harmonic transition-state theory on r²SCAN+rVV10//rev-vdW-DF2 gives the reaction Al(CH3)2Br* → Al(CH3)2* + Br* on W(110) (remark: the same calculation in rev-vdW-DF2 missed its lab check on barriers; no saddle was found on the path; a reactant or product has no intact minimum) a log10 of the site-normalized backward rate constant in s⁻¹ at unit coverages, 300 °C of 11.1. PBE0-D3(BJ)//ωB97X-D3(BJ) predicts that the gas-phase electron–InH<sub>2</sub>Cl collision process yielding the InH<sub>2</sub>⁺ fragment ion, a neutral Cl atom and 2 free electrons (remark: not checked against measurements) has a 0 K thermochemical limit for the reaction of 10.85 eV.